{"compound": "porous organosilicate glass (SiCOH) with two methyl groups to three Si (modelled as Si27C18O45H54)", "system": "reaction Si-CH3 + H2O → Si-OH + CH4 of one molecule with one Si-CH3 bond, at one 1.84 Å bond picked as typical, with the attacked Si bonded to 3 O and 1 C, and the leaving C to 3 H and 1 Si at angles of 110°, 111° and 111° to the bond, in the product", "method": "r2SCAN+rVV10", "remark": "the glass is a bond-switching model", "Bader atomic charge Q of the attacked silicon centre [e]": 3.26, "QTAIM charge of the molecule's O atom [e]": -1.43}
{"compound": "amorphous SiO2", "system": "reaction Si-O + HCl → Si-Cl + H-O of one molecule with one Si-O bond, at one 1.63 Å bond picked for a low product, with the attacked Si bonded to 4 O, and the leaving O to 2 Si at an angle of 143° to the bond, at the transition state", "method": "r2SCAN+rVV10", "remark": "a learned potential made the glass", "Bader atomic charge Q of the attacked silicon centre [e]": 3.20, "Bader charge q(O) of the leaving atom [e]": -1.54, "QTAIM charge of the molecule's Cl atom [e]": -0.64, "QTAIM charge of the transferred H atom [e]": 0.59}
{"compound": "organosilica glass (SiCOH) with equimolar CH3 and Si (model composition Si22C22O33H66)", "system": "reaction Si-O + H2O → Si-OH + H-O of one molecule with one Si-O bond, at one 1.63 Å bond picked as typical, with the attacked Si bonded to 3 O and 1 C, and the leaving O to 2 Si at an angle of 130° to the bond, at the transition state", "method": "r2SCAN+rVV10", "remark": "the glass is a bond-switching model", "Bader atomic charge Q of the attacked silicon centre [e]": 3.17, "Bader charge q(O) of the leaving atom [e]": -1.56, "QTAIM charge of the molecule's O atom [e]": -1.42, "QTAIM charge of the transferred H atom [e]": 0.66}
{"compound": "hydrogenated amorphous silicon nitride (SiN:H) with 20% H (modelled as Si44N62H26)", "system": "reaction Si-H + CH3OH → Si-OCH3 + H2 of one molecule with one Si-H bond, at one 1.47 Å bond picked for a low transition state, with the attacked Si bonded to 1 H and 3 N, and the leaving H to 1 Si, in the product", "method": "r2SCAN+rVV10", "remark": "the glass is a bond-switching model", "Bader atomic charge Q of the attacked silicon centre [e]": 3.11, "QTAIM charge of the molecule's O atom [e]": -1.38}
{"compound": "amorphous phase of MgSiO3", "system": "reaction Si-O + NH3 → Si-NH2 + H-O of one molecule with one Si-O bond, at one 1.62 Å bond picked as typical, with the attacked Si bonded to 4 O, and the leaving O to 1 Si and 3 Mg at angles of 80°, 128° and 139° to the bond, with the molecule beside it, before it reacts", "method": "r2SCAN+rVV10", "remark": "a learned potential made the glass; other bonds change too", "Bader atomic charge Q of the attacked silicon centre [e]": 3.22, "Bader charge q(O) of the leaving atom [e]": -1.65, "QTAIM charge of the molecule's N atom [e]": -1.37, "QTAIM charge of the transferred H atom [e]": 0.45}
{"compound": "organosilicate glass (SiCOH) with 25% of the bridging O atoms replaced by CH2 (Si32C16O48H32 supercell)", "system": "reaction Si-O + H2O → Si-OH + H-O of one molecule with one Si-O bond, at one 1.62 Å bond picked for a low product, with the attacked Si bonded to 4 O, and the leaving O to 2 Si at an angle of 162° to the bond, at the transition state", "method": "r2SCAN+rVV10", "remark": "the glass is a bond-switching model", "Bader atomic charge Q of the attacked silicon centre [e]": 3.26, "Bader charge q(O) of the leaving atom [e]": -1.55, "QTAIM charge of the molecule's O atom [e]": -1.38, "QTAIM charge of the transferred H atom [e]": 0.66}
{"compound": "amorphous La2Si2O7", "system": "reaction Si-O + H2O → Si-OH + H-O of one molecule with one Si-O bond, at one 1.62 Å bond picked for a low product, with the attacked Si bonded to 4 O, and the leaving O to 1 Si and 2 La at angles of 100° and 145° to the bond, with the molecule beside it, before it reacts", "method": "r2SCAN+rVV10", "remark": "a learned potential made the glass; other bonds change too", "Bader atomic charge Q of the attacked silicon centre [e]": 3.22, "Bader charge q(O) of the leaving atom [e]": -1.55, "QTAIM charge of the molecule's O atom [e]": -1.34, "QTAIM charge of the transferred H atom [e]": 0.67}
{"compound": "amorphous Si36N22C28H54 (SiCN:H, [H] = 39 at.%)", "system": "reaction Si-N + H2 → Si-H + H-N of one molecule with one Si-N bond, at one 1.73 Å bond picked as typical, with the attacked Si bonded to 2 N and 2 C, and the leaving N to 1 H and 2 Si at angles of 121° and 123° to the bond, at the transition state", "method": "r2SCAN+rVV10", "remark": "the glass is a bond-switching model", "Bader atomic charge Q of the attacked silicon centre [e]": 2.88, "Bader charge q(N) of the leaving atom [e]": -1.78, "net atomic charge of the molecule's attacking H from Bader analysis [e]": -0.58, "QTAIM charge of the transferred H atom [e]": 0.42}